We ran GGA-PBEsol on a GaRu2Sc3(110) slab (space group P4/mmm, no. 123) (film 9.1 angstroms in thickness) and found that its work function φ is 4.06 eV.
We ran r²SCAN+SOC on TiTa2HfSi2 (space group Pmc21, no. 26) and found that its formation energy per atom is -0.70 eV/atom.
We ran LAK on a gamma-cesium lead triiodide(010) slab (space group Pnma, no. 62) (film 9.5 angstroms in thickness) and found that its computed direct band gap is 3.186 eV.
When Ga3AuSc2 (space group P3m1, no. 156) is calculated with GGA-PBEsol (remark: without LO-TO splitting), the maximum zone-center phonon frequency (no LO-TO splitting) is 248 1/cm.
When the (101) surface of Fe5Co3Pd2 (space group P4/mmm) (10.8 Å film) is calculated with r²SCAN, the magnetic moment is 2.16 μB per atom.
When Pd4Co7Fe (space group P3m1, no. 156) is calculated with HSEsol, the electronic density of states near the Fermi level (within about 0.4 eV) is 0.320 states/eV per atom, the spin polarization near the Fermi level is -28.64 % and the maximum local spin moment is 3.290 μ_B.
When an InNa4Br5(110) slab (space group I4/m, no. 87) (film 13.5 angstroms in thickness) is calculated with GGA-PBEsol, the E_vac − E_VBM is 4.26 eV.
We ran r²SCAN on Ti4GaSn (space group P-6m2) and found that its a is 4.622 Å, its unit-cell parameter c is 5.552 Å, its density ρ is 6.141 g/cm³, its mean nearest-neighbour distance is 2.690 Å and its minimum interatomic distance is 2.669 Å.